Computed values

Crystal & Symmetry & Theory & Refractive index & Birefringence \\
\hline
Ca5Zr3F22 & P2_12_12 & r2SCAN, of the electrons alone, at long wavelengths & 1.571 & 0.032 \\